DFT results

DFT-r2SCAN gives NbZrB4 in P6/mmm, hexagonal a theoretical band gap of 0.00 eV.

DFT-HSE06 predicts that VLiN2 in I-42d, tetragonal has a theoretical band gap of 2.26 eV.

PBE0 predicts that BeCO3 (beryllium carbonate) in Pma2, orthorhombic has a theoretical band gap of 8.72 eV.

DFT-r2SCAN predicts that MnSr2P2 in P4/nmm, tetragonal has a theoretical band gap of 0.00 eV.

DFT-HSE06 predicts that BiCaO2Br in P2_1/m, monoclinic has a theoretical band gap of 4.48 eV.

DFT-r2SCAN predicts that SnPd2Gd in Fm-3m, cubic has a theoretical band gap of 0.00 eV.

DFT-HSE06 predicts that KInP2 in C2221 has a theoretical band gap of 1.70 eV.

DFT-HSE06 gives B2CN2 in R3m, rhombohedral a theoretical band gap of 3.63 eV.

HSE06+D3 gives HgTl2O in R-3m a theoretical band gap of 0.15 eV.

HSEsol gives SnLiKAs2 in I-4m2, tetragonal a theoretical band gap of 0.64 eV.

HSE06 with spin-orbit coupling gives Na4HgSb2 in R-3m a theoretical band gap of 1.05 eV.

DD-r²SCANH with spin-orbit coupling gives CuLu3SiS7 in P6_3, hexagonal a theoretical band gap of 3.36 eV.

DFT-r2SCAN predicts that PdCo2MnN in P4/mmm, tetragonal has a theoretical band gap of 0.00 eV.

DFT-r2SCAN predicts that CuBi2PbO5 in P-1, triclinic has a theoretical band gap of 1.37 eV.

r²SCAN+rVV10 gives KRh3Te3 in Immm a theoretical band gap of 0.00 eV.

DFT-r2SCAN predicts that Fe2BrF5 in P4/mmm, tetragonal has a theoretical band gap of 1.44 eV.

DFT-PBEsol gives Hf3Zr3N in R3 a theoretical band gap of 0.00 eV.

HSE06+D3 predicts that Lu2Sc5Cr3N10 in C2 has a theoretical band gap of 1.52 eV.

DFT-HSE06 predicts that BiOF (bismuthyl fluoride) in Cc, monoclinic has a theoretical band gap of 5.15 eV. Experiment gives BiOF (P4/nmm) a band gap of 3.4 eV.

DFT-HSE06 predicts that YThTaO6 in P1 has a theoretical band gap of 4.92 eV.

HSE06+D3 predicts that TlCuFe2S4 in Fmm2 has a theoretical band gap of 1.97 eV.

G0W0 with spin-orbit coupling gives ScAuO2 in R-3m, rhombohedral a theoretical band gap of 3.15 eV.

DFT-HSE06 gives Li2BeSiO4 (lithium beryllium silicate) in I-4, tetragonal a theoretical band gap of 8.22 eV.

DFT-PBE gives CuNiHf2 in Pm, monoclinic (spin polarisation off) a theoretical band gap of 0.00 eV.

DFT-r2SCAN predicts that BaSi3P2Se4 in C2 has a theoretical band gap of 2.17 eV.

DFT-HSE06 predicts that Hf3CoRh2As3 in P3m1 has a theoretical band gap of 1.31 eV.

r²SCAN+rVV10 gives Th2NF5 in I4_1/amd, tetragonal a theoretical band gap of 3.81 eV.

HSEsol predicts that Bi2Mg2LiCs in Pmm2, orthorhombic has a theoretical band gap of 0.49 eV.

DFT-HSE06 predicts that ordered Rb0.5Li0.5Br in Cmcm, orthorhombic has a theoretical band gap of 5.58 eV.

DFT-HSE06 predicts that SrCsH3 in Pm-3m, cubic has a theoretical band gap of 3.85 eV.

DFT-r2SCAN gives GaNaTe2 in I4/mcm, tetragonal a theoretical band gap of 0.54 eV.

r²SCAN+U predicts that NiRb2Cs2O5 in P-1, triclinic has a theoretical band gap of 0.51 eV.